Simulation summary

At the r2SCAN level, monoclinic C3V4Zn3Zr2 in C2/c shows a volume per atom of 12.9 A^3/atom. At the r2SCAN+rVV10 level, C15H13NO3 in P-1 shows a volume per atom of 9.0 A^3/atom.